First-principles data

supported Ta_6 on the bare CoSi2(111) surface terminated by the Si-Co-Si trilayer, lowest-energy geometry found, no chemical reaction with the support | RPBE (remark: the same calculation in r2SCAN+rVV10 missed its lab check; a much lower form may have been missed; a larger cell may hold a lower, longer shape; rests on an intact structure that is metastable against reacting with the surface; the heaped form may be barely stable, or a saddle) | reaction energy for dissociation into adsorbed fragments of 3 and 3 atoms: -0.46 eV